First-principles data

According to TASK, N on O's site near the interface of amorphous SiO2 on amorphous InGaZnO4 (6.5 Å into the amorphous InGaZnO4 from interface 1, at a site bonded to 1 Ga + 1 In + 1 Zn) (remark: one site in one model; a metastable level in HSE06; the glass itself may hold the carrier; the same calculation in HSE06 missed its lab check) has a thermodynamic transition level ε(0/-1) relative to the valence band maximum of amorphous InGaZnO4 of 0.88 eV.
According to r2SCAN, C_O near the a-HfO2/a-InGaZnO4 interface (0.9 Å into the amorphous InGaZnO4 from interface 1) (remark: one site in one model; the glass itself may hold the carrier; includes a wider rearrangement of the stack; its depth differs with its charge; the same calculation in HSE06 missed its lab check) has a thermodynamic transition level ε(+6/+4) relative to the valence band maximum of amorphous InGaZnO4 of 0.85 eV.
According to TASK, S-decorated O vacancy near the interface of amorphous Al2O3 on amorphous InGaZnO4 (5.1 Å into the amorphous Al2O3 from interface 1) (remark: one site in one model; a metastable level in HSE06; the glass itself may hold the carrier; the same calculation in HSE06 missed its lab check) has a thermodynamic transition level ε(+1/0) relative to the valence band maximum of amorphous InGaZnO4 of 0.30 eV.